* Ba2Pd4InBi3 (P-4m2, tetragonal): r2SCAN+rVV10 electrons per atom (filled shells, Ba 5p) 6.0, band centre from the Fermi level (filled shells, Ba 5p) -13.59 eV, electrons per atom (filled shells, Pd 4d) 9.4, band centre from the Fermi level (filled shells, Pd 4d) -2.94 eV, electrons per atom (filled shells, In 5s) 1.4, band centre from the Fermi level (filled shells, In 5s) -5.44 eV
* C10H12N2O4Zn (P2/c, monoclinic): HSE06 calculated least direct gap 4.68 eV, calculated band gap with spin-orbit coupling 4.66 eV
* layered perovskite calcium pyroniobate (P2_1, monoclinic): r2SCAN mean electron mass 2.00 m_e
* Li4CuZnGa2 (P-4m2, tetragonal): r2SCAN reflectance (450 nm) 14 %, reflectance (550 nm) 86 %, reflectance (633 nm) 91 %, reflectance (650 nm) 91 %